Computed values

BaSrBiSb5 (P4/mmm) by DFT-PBE (remark: doubtful) -> density of states N(E) averaged over approximately E_F ± 0.4 eV 0.608 states/eV per atom
Y3ScCu4 (Im-3m) by RPBE -> density of states N(E) averaged over approximately E_F ± 0.4 eV 0.769 states/eV per atom
SnPbSi2Ge4 (Fmm2) by LAK -> density of states N(E) averaged over approximately E_F ± 0.4 eV 0.025 states/eV per atom
Hf2CN (R-3m), C_N⁰, periodic cell with 28 atoms by DFT-PBE -> density of states N(E) averaged over approximately E_F ± 0.4 eV 0.213 states/eV per atom
WMoIrCo5 (Amm2) by DFT (LDA) -> density of states N(E) averaged over approximately E_F ± 0.4 eV 0.982 states/eV per atom, maximum site-projected spin moment 0.000 μ_B
L10 PdHg, In_Hg, 1 of 16 replaced by DFT-PBE -> density of states N(E) averaged over approximately E_F ± 0.4 eV 0.332 states/eV per atom
TiSnTaS6 (P3m1) by DFT-PBEsol -> density of states N(E) averaged over approximately E_F ± 0.4 eV 0.255 states/eV per atom
Y2Ti2GeSi (P4mm), V_Ti⁰, periodic cell with 24 atoms by rSCAN -> density of states N(E) averaged over approximately E_F ± 0.4 eV 1.038 states/eV per atom
RuPtPd4Bi6 (R-3) by DFT-PBE -> density of states N(E) averaged over approximately E_F ± 0.4 eV 0.546 states/eV per atom
Zr4Mo4S15Br (P3m1) by revPBE (remark: doubtful) -> density of states N(E) averaged over approximately E_F ± 0.4 eV 0.266 states/eV per atom
FeNiB2 (Pmn21), Mn_Fe, doped with 12.5% manganese by DFT-PBE -> density of states N(E) averaged over approximately E_F ± 0.4 eV 0.533 states/eV per atom, spin polarization P close to the Fermi level -25.10 %, net magnetic moment of the simulation cell (spin only) 3.85 μ_B, maximum site-projected spin moment 1.034 μ_B
Si2CGe (R3m) by WC -> density of states N(E) averaged over approximately E_F ± 0.4 eV 0.267 states/eV per atom
MnCoIn2 (P4/mmm) by revPBE -> density of states N(E) averaged over approximately E_F ± 0.4 eV 0.966 states/eV per atom, spin polarization P close to the Fermi level -51.59 %, maximum site-projected spin moment 3.201 μ_B
TiIrSi2 (Pmc21), V_Ti⁰, periodic cell with 32 atoms by DFT-r2SCAN -> density of states N(E) averaged over approximately E_F ± 0.4 eV 0.497 states/eV per atom
TaMoN2 (P-6m2), neutral Mo vacancy, 36-atom cell by DFT-PBE -> density of states N(E) averaged over approximately E_F ± 0.4 eV 0.206 states/eV per atom
Ta5NbC3 (Cm) by DFT-PBEsol -> density of states N(E) averaged over approximately E_F ± 0.4 eV 0.315 states/eV per atom
Fe5Co2Pd3 (P4/mmm) by PW91 -> density of states N(E) averaged over approximately E_F ± 0.4 eV 0.804 states/eV per atom, spin polarization P close to the Fermi level -64.53 %, maximum site-projected spin moment 3.107 μ_B
Hf2TaNbRe2 (C2/m) by DFT-PBE -> density of states N(E) averaged over approximately E_F ± 0.4 eV 0.519 states/eV per atom
PtCuAl4 (R-3m) by DFT-PBE -> density of states N(E) averaged over approximately E_F ± 0.4 eV 0.346 states/eV per atom
rocksalt ZrN, O_N, 1 of 27 replaced by DFT-PBE -> density of states N(E) averaged over approximately E_F ± 0.4 eV 0.309 states/eV per atom
MoVS4 (P-6m2), v_S⁰ (next to 3 V), periodic cell with 24 atoms by PBE+D3(BJ) -> density of states N(E) averaged over approximately E_F ± 0.4 eV 0.240 states/eV per atom, net magnetic moment of the simulation cell (spin only) 0.001 μ_B, maximum site-projected spin moment 0.000 μ_B
PtTe2 (P-3m1), I_Te, 1 of 18 replaced by DFT-PBE (remark: doubtful: the average over energy may be far from the value at the Fermi level itself, and can even change the other way) -> density of states N(E) averaged over approximately E_F ± 0.4 eV 0.394 states/eV per atom
TaMoSe4 (P-6m2), S_Se (next to 3 Mo), 1 of 16 replaced by rev-vdW-DF2 -> density of states N(E) averaged over approximately E_F ± 0.4 eV 0.365 states/eV per atom
Mg4InSb (R-3m), Ge_Sb, 1 of 4 replaced by DFT (LDA) -> density of states N(E) averaged over approximately E_F ± 0.4 eV 0.193 states/eV per atom